DFT results

Compound  Method  Remark  Result
hexagonal NbN(101̄1) on top of rhombohedral Bi₂Te₂Se(0001)  r²SCAN+rVV10  this method failed a lab check: work of separation  work of separation 1.51 J/m^2
cubic AlP(110) on top of hexagonal Ba₄Ta₂O₉(0001)  r²SCAN+rVV10  -  work of separation 0.801 J/m^2; closest atomic contact across the interface 1.77 Å; dipole-induced potential shift at the interface 2.72 eV
orthorhombic Rb₂Se₃(110) on top of hexagonal AlN(101̄0)  r²SCAN+rVV10  -  work of separation 0.532 J/m^2; closest atomic contact across the interface 2.47 Å; dipole-induced potential shift at the interface -1.24 eV
cubic Pt(111) on top of monoclinic Nb₂O₅(100)  r²SCAN+rVV10  this method failed a lab check: work of separation  work of separation 1.25 J/m^2
HfO₂(100) [Pca2₁] on top of orthorhombic Ca₃VN₃(100)  r²SCAN+rVV10  -  work of separation 1.71 J/m^2; closest atomic contact across the interface 2.07 Å; dipole-induced potential shift at the interface 1.77 eV
cubic Pt(111) on top of orthorhombic MgB₇(011)  r²SCAN+rVV10  this method failed a lab check: work of separation  work of separation 3.91 J/m^2
tetragonal Cu₂HgSiTe₄(110) on top of tetragonal CaCrO₄(101)  r²SCAN+rVV10  -  work of separation 0.372 J/m^2; closest atomic contact across the interface 1.96 Å; dipole-induced potential shift at the interface 1.43 eV
cubic Al(111) on top of rhombohedral Bi₂Te₃(0001)  r²SCAN+rVV10  this method failed a lab check: work of separation  work of separation 0.457 J/m^2
orthorhombic Sr₃SiO(100) on top of tetragonal AlGaAs₂(100) [zincblende (110)]  r²SCAN+rVV10  -  work of separation 0.848 J/m^2; closest atomic contact across the interface 2.51 Å; dipole-induced potential shift at the interface -2.09 eV
Cr(110)/corundum-type Ga₂O₃(0001) interface  r²SCAN+rVV10  this method failed a lab check: a work of adhesion's change between two substrates  work of separation 1.84 J/m^2; metal–substrate work of adhesion Wa (not exceeding 2σ_metal) 1.84 J/m^2; equilibrium contact angle 114 deg
tetragonal Sn(100) on top of monoclinic CuAl(001), coincidence cell 4  r²SCAN+rVV10  -  work of separation 1.75 J/m^2; closest atomic contact across the interface 2.56 Å; contact potential -0.447 eV
P4/mmm CoPt(001) on Pnna GeAsSe(001)  r²SCAN+rVV10  this method failed a lab check: work of separation  work of separation 2.14 J/m^2
cubic Fe₃Si(110) on top of cubic SiGe(110)  r²SCAN+rVV10  this method failed a lab check: work of separation  work of separation 3.12 J/m^2
cubic Xe(110) on top of orthorhombic SnS(100)  r²SCAN+rVV10  -  work of separation 0.145 J/m^2; closest atomic contact across the interface 3.95 Å; dipole-induced potential shift at the interface -0.0900 eV
Pm-3m KMgH3(110) on R-3m B(11-20)  r²SCAN+rVV10  -  work of separation 2.32 J/m^2; closest atomic contact across the interface 1.20 Å; dipole-induced potential shift at the interface -0.991 eV
cubic TiNiSn(110) on top of tetragonal CuGaS₂(110)  r²SCAN+rVV10  -  work of separation 1.90 J/m^2; closest atomic contact across the interface 2.29 Å; dipole-induced potential shift at the interface -0.690 eV
tetragonal Sn(110) on top of cubic Ni(110), coincidence cell 3  r²SCAN+rVV10  -  work of separation 3.10 J/m^2; closest atomic contact across the interface 2.47 Å; contact potential 0.256 eV
cubic LaSb(100) on top of cubic Au(100)  r²SCAN+rVV10  -  work of separation 1.81 J/m^2; closest atomic contact across the interface 2.81 Å; contact potential -1.25 eV
Pmmn Ag3Sn(001) on I4/mmm Y2BiO2(001)  r²SCAN+rVV10  -  work of separation 2.29 J/m^2; closest atomic contact across the interface 2.88 Å; contact potential 0.361 eV
hexagonal NbN(101̄0) on top of tetragonal Hf₃Si₂(100)  r²SCAN+rVV10  -  work of separation 2.42 J/m^2; closest atomic contact across the interface 1.85 Å; contact potential 1.46 eV
trigonal Ta₂C(0001) on top of monoclinic La₂SiO₅(010)  r²SCAN+rVV10  this method failed a lab check: work of separation  work of separation 1.35 J/m^2
orthorhombic TlF(201) on top of cubic Si(110), coincidence cell 2  r²SCAN+rVV10  -  work of separation 0.594 J/m^2; closest atomic contact across the interface 1.66 Å; dipole-induced potential shift at the interface -1.26 eV
hexagonal InGaO₃(0001) on top of tetragonal SnO₂(101), coincidence cell 2  r²SCAN+rVV10  -  work of separation 1.94 J/m^2; closest atomic contact across the interface 1.77 Å; dipole-induced potential shift at the interface -0.146 eV
Sn(100)/Zr-terminated Zr₂SnC(0001) interface  r²SCAN+rVV10  -  work of separation 3.13 J/m^2; metal–substrate work of adhesion Wa (not exceeding 2σ_metal) 1.19 J/m^2; equilibrium contact angle 0 deg; interfacial distance 2.54 Å
cubic TbHg(111) on top of hexagonal LiNbO₂(0001)  r²SCAN+rVV10  this method failed a lab check: work of separation  work of separation 1.80 J/m^2
Ba(110)/ZrN(110) interface  r²SCAN+rVV10  -  work of separation 2.01 J/m^2; metal–substrate work of adhesion Wa (not exceeding 2σ_metal) 0.798 J/m^2; equilibrium contact angle 0 deg; interfacial distance 2.34 Å
hexagonal Ta₅N₆(101̄0) on top of cubic Cu(100), coincidence cell 2  r²SCAN+rVV10  -  work of separation 3.72 J/m^2; closest atomic contact across the interface 2.10 Å; contact potential -0.681 eV
F-43m BeSe(100) on Fm-3m MgS(100)  r²SCAN+rVV10  -  work of separation 1.00 J/m^2; closest atomic contact across the interface 2.10 Å; dipole-induced potential shift at the interface 1.11 eV
trigonal Ag₂BaS₂(0001) on top of monoclinic TaON(100)  r²SCAN+rVV10  -  work of separation 0.525 J/m^2; closest atomic contact across the interface 2.32 Å; dipole-induced potential shift at the interface -0.205 eV
cubic CuS₂(100) on top of cubic MgO(100)  r²SCAN+rVV10  this method failed a lab check: work of separation  work of separation 0.452 J/m^2
cubic AlSb(100) on top of tetragonal Sr₂TiO₄(001)  r²SCAN+rVV10  -  work of separation 1.20 J/m^2; closest atomic contact across the interface 1.76 Å; dipole-induced potential shift at the interface 3.39 eV
orthorhombic InBr(110) on top of orthorhombic La₂TiO₅(100), coincidence cell 2  r²SCAN+rVV10  -  work of separation 1.13 J/m^2; closest atomic contact across the interface 2.22 Å; dipole-induced potential shift at the interface 1.35 eV